Simulation summary

dielectric-dependent range-separated hybrid r2SCAN gives Ta substituting for W in an isolated 2H-WSe$_2$ monolayer biaxially stretched by 4% (remark: a charge is only barely stable) a stable charge state at midgap Fermi level of -1 e, a most positive stable charge state of 1 e and a q$_{min}$ (stable charge states) of -1 e.
dielectric-dependent range-separated hybrid r2SCAN predicts that Mo-site Ga in free-standing 2H-MoTe$_2$ single layer has a stable charge state at midgap Fermi level of 0.00 e, a most positive stable charge state of 1 e and a q$_{min}$ (stable charge states) of -2 e.
rev-vdW-DF2 gives F_S in free-standing puckered monolayer SnS a stable charge state at midgap Fermi level of 1 e.
dielectric-dependent range-separated hybrid r2SCAN predicts that C on N's site beside a vacancy of N in free-standing monolayer h-BN has a stable charge state at midgap Fermi level of 0.00 e, a most positive stable charge state of 1 e and a q$_{min}$ (stable charge states) of -1 e.
r2SCAN+rVV10 predicts that In at the P site of monolayer black phosphorus (free-standing) has a stable charge state at midgap Fermi level of 0.00 e.
HSE06 gives the Se_S–V_S complex with the vacancy across the layer in free-standing monolayer 2H-MoS$_2$ a stable charge state at midgap Fermi level of 0.00 e, a most positive stable charge state of 0.00 e and a q$_{min}$ (stable charge states) of -1 e.
r2SCAN+rVV10 gives platinum adatom on a single layer of GaS in vacuum, with no substrate a stable charge state at midgap Fermi level of 0.00 e.
dielectric-dependent range-separated hybrid r2SCAN gives F/2H-WS$_2$ (adatom on a free-standing monolayer, ε$_{xx}$ = ε$_{yy}$ = +2%) a stable charge state at midgap Fermi level of 0.00 e, a most positive stable charge state of 1 e and a q$_{min}$ (stable charge states) of -1 e.